Computed values

DFT-r2SCAN run on amorphous form of InGaZnO₄, O atom (bonded to 1 In, 2 Ga and 1 Zn; 3.07 Å from the defect) at interstitial H (charge -1; as H on metal; nearest metals Zn at 1.7 Å, In at 1.8 Å, Ga at 2.9 Å, Zn at 3.0 Å and In at 3.2 Å) (remark: not checked against measurements; a learned potential made the glass; usually not the lowest form at this charge; includes a lasting rearrangement of the glass; without the cell's charged background, about 0.2 eV higher per unit of positive charge; with the core hole its sign may differ) finished: initial-state O 1s binding energy relative to the average for oxygen in the defect-free film = 0.69 eV, change in the atom's initial-state O 1s binding energy on introducing the defect = 0.03 eV